Simulation summary

Task: estimate the r2SCAN+rVV10 result for Pt_Ni (site 3 of 4) in rhombohedral FeNi in R3m, #160 (6.25% Pt-doped).
Answer: electronic density of states near the Fermi level (within about 0.4 eV) 0.846 states/eV per atom, spin polarization ratio near the Fermi energy -66.68 %, total magnetization of the cell 56.14 μB and highest spin moment of any atom 2.934 μB

Q: What does HSE06 give for the (001) surface of OsAl2 in I4/mmm (12.4 Å film) (remark: doubtful)?
A: The vacuum work function is 2.84 eV.

Q: What does LDA give for a (001)-oriented surface of monoclinic TlBeBr₃ in C2/m, #12 (5.4 Å thick) (remark: doubtful: it includes the strain energy of another functional's geometry)?
A: The E_surf is 0.09 J m⁻².

Task: estimate the PBEsol result for a neutral Zr vacancy in HfZrO4 in I41/a (24-atom cell) (remark: doubtful: the moment doesn't fit the electron count, so bands are partly filled on this k-mesh).
Answer: calculated largest gap near EF 3.623 eV and calculated energy gap between occupied and unoccupied states 0.000 eV